compound & space group & case & experimental value & functional & remark & result \\
\hline
LiNbO3 & C2/m, monoclinic & [100] axis strained by +1.6%, remaining dimensions unchanged & - & PBEsol & doubtful & average electron effective mass 2.43 m0 \\
CaZn3O4 & Fmm2, orthorhombic & I-4 configuration & - & PBEsol & - & energy relative to the I-42m ordering 0.000 meV per atom \\
BaSrHfPbO6 & F-43m, cubic & - & - & PBEsol & doubtful & hole conductivity effective mass (directional harmonic mean) 1.185 m0 \\
FeCoMnNi & Pmmm & on the lattice of FeCoPtNi & unstrained FeCoMnNi (fcc, Fm-3m): saturation moment per atom = 0.19 μB (as-cast, not at 0 K) & PBE & - & net magnetization 1.82 μB/atom \\
Ni8GeSi7 & Pm & +1% biaxial strain in the (100) plane & - & PBEsol & - & maximum distance from Ge to its first-shell neighbors 2.740 Å; lattice strain perpendicular to the (100) planes -0.974 % \\
Zr2VWSe8 & - & atomically thin sheet & - & PBEsol & not the ground state & mean NN distance 2.553 Å; thickness d from the bottommost to the topmost atom 3.325 Å; a-axis lattice constant 7.016 Å; length of lattice vector b 12.13 Å; avg. NN distance at the Se site (3 neighbors) 2.591 Å \\
Ti2GeO3 & P-6m2 & - & - & SCAN & - & mean density of states in a window of roughly ±0.2 eV centred on E_F 0.655 states/eV per atom \\
KEuAu2As2 & P-3m1 & - & - & PBEsol & - & net magnetization 1.09 μB/atom \\
KLiTa2O6 & R3, rhombohedral & under uniaxial strain of +2% in the [0001] direction & - & PBE & - & average electron effective mass 0.73 m0 \\
Li2SiO3 & Cmc2_1, orthorhombic & - & static permittivity = 6.7 (1 kHz to 10 MHz) & LDA & - & low-frequency dielectric constant 6.0 \\
CuSbS2 & Pnma, orthorhombic & - & band gap = 1.5 eV (approximate) & LDA & - & calculated band gap 0.56 eV \\
H2MnO2 & - & atomically thin sheet & - & HSE06 & - & EA 1.44 eV \\